{"formula": "tetragonal sodium magnesium phosphate", "sg": "#82", "case": "pressure: 20 GPa", "xc": "M08-HX", "theoretical bandgap [eV]": 10.0}
{"formula": "RuIrNiAl3", "sg": "P3m1", "case": "on the lattice of RuCoNiAl3", "xc": "hybrid DFT (HSE06)", "theoretical bandgap [eV]": 0.0}
{"formula": "Rh2AuZn3", "sg": "Cmmm", "xc": "revTPSS", "theoretical bandgap [eV]": 0.0}
{"formula": "orthorhombic Pd3HgO6", "sg": "#65", "case": "at the lattice parameters of Pd3ZnO6", "xc": "hybrid DFT (HSE06)", "theoretical bandgap [eV]": 1.3}
{"formula": "trigonal MgZn2S3", "sg": "#156", "case": "biaxially strained by +1% in the (0001) plane", "xc": "hybrid DFT (HSE06)", "theoretical bandgap [eV]": 3.4}
{"formula": "tetragonal Ge3Te", "sg": "#123", "xc": "hybrid DFT (HSE06)", "theoretical bandgap [eV]": 0.0}
{"formula": "scheelite lutetium niobate", "sg": "#88", "xc": "BEEF-vdW", "theoretical bandgap [eV]": 3.8}
{"formula": "orthorhombic ZrSi2CGe2", "sg": "#44", "case": "biaxially strained by -1.5% in the (100) plane", "xc": "DFT (r2SCAN)", "theoretical bandgap [eV]": 0.0}
{"formula": "Cd2SnO4", "sg": "Pbam", "case": "+1.5% uniaxial strain along [001]", "xc": "evGW@r2SCAN", "theoretical bandgap [eV]": 1.9}
{"formula": "BaMgO2", "sg": "P4/nmm", "xc": "DFT (r2SCAN)", "theoretical bandgap [eV]": 3.2}
{"formula": "MgPbBeSnTe4", "sg": "P2/m", "xc": "DFT (r2SCAN)", "theoretical bandgap [eV]": 0.0}
{"formula": "Ga3Al4P3As4", "sg": "R3m", "case": "on the lattice of In3Al4P3As4", "xc": "r2SCAN+rVV10", "theoretical bandgap [eV]": 1.1}